| formula | space group | case | method | remark | electron affinity [eV] | observed |
|---|---|---|---|---|---|---|
| SnSiGe2 | No. 156 | (11-20) face, 4.1 Å film, hydrogen-capped | DFT (PBEsol) | - | 2.92 | - |
| Cd3SeTe2 | No. 119 | (100) face, 4.5 Å film | DFT (PBEsol) | - | 3.63 | - |
| Al4P2AsSb | No. 8 | (010) face, 10.1 Å film | HSE06@PBE | - | 4.28 | - |
| Pb5S4Te | C2/m | (110) surface, 8.2 Å film | r²SCAN+rVV10 | - | 3.45 | - |
| β-Si3N4 | P63/m | (0001) surface, 7.3 Å film | DFT (r2SCAN) | - | 3.78 | Si3N4 (amorphous): electron affinity 2.1 eV |
| MgZnO2 | No. 156 | (11-20) face, 9.8 Å film | DFT (r2SCAN) | - | 3.24 | - |
| beta-tin(IV) nitride | - | (0001) face, 3.4 Å film | DFT (PBE) | - | 5.06 | - |
| rhombohedral LN | No. 161 | (11-20) face, 10.4 Å film | DFT (PBE) | - | 3.52 | LiNbO3 (R3c): electron affinity 1.5 eV |
| Al4P3As | No. 160 | (11-20) face, 7.9 Å film | PBE+D3(BJ) | - | 4.31 | - |
| Mo3SeS5 | - | sheet | DFT (PBEsol) | doubtful | 3.95 | - |
| Sb2SeTe2 | No. 160 | freestanding sheet, 3 layers | hybrid DFT (HSE06) | doubtful | 5.25 | - |
| CdZnTe2 | No. 156 | (11-20) face, 4.5 Å film | HSEsol | - | 3.04 | - |
| MoWSe4 | - | freestanding sheet | rev-vdW-DF2 | - | 3.88 | - |
| paratellurite (tellurium dioxide) | - | (100) face, 9.6 Å film | DFT (PBEsol) | - | 3.03 | - |
| LuF3 | P-3m1 | (11-20) surface, 5.8 Å film | DFT (PBE) | - | 1.69 | - |
| InGa2SbAs2 | No. 156 | (11-20) face, 6.4 Å film | hybrid DFT (HSE06) | - | 4.34 | - |
| CuBiOTe | No. 129 | (100) face, 4.0 Å film | DFT (r2SCAN) | - | 3.66 | - |
| 1T-tin(IV) sulfide | - | freestanding sheet, 1 layer | HSE06@PBE | - | 4.95 | SnS2 (P-3m1): electron affinity 4.24 eV |
| Al4Te2SeS | - | sheet | DFT (r2SCAN) | - | 3.73 | - |
| SnGeN2 | Ima2 | (010) surface, 11.5 Å film | DFT (PBE) | - | 3.77 | - |
| Si2CGe | No. 156 | (11-20) face, 7.0 Å film | DFT (PBE) | - | 4.36 | - |
| InS (indium monosulfide) | No. 194 | freestanding sheet, 1 layer | HSEsol | - | 4.25 | - |
| clinopyroxene MgGeO3 | C2/c | (001) surface, 10.3 Å film | HSE06@PBE | - | 4.22 | - |
| o-hafnium dioxide | No. 29 | (100) face, 10.4 Å film | DFT (PBEsol) | - | 3.08 | HfO2 (phase not stated): electron affinity 2.7 eV |